How well do first-principles methods describe ErNi9In2 (P4/mbm)?

### Lattice constant a
| source | value | notes |
|---|---|---|
| PBE | 8.209 Å | calculated |
| expt. | 8.19 Å | YNi9In2 type |

### Lattice constant c
| source | value | notes |
|---|---|---|
| PBE | 4.82 Å | calculated |
| expt. | 4.801 Å | YNi9In2 type |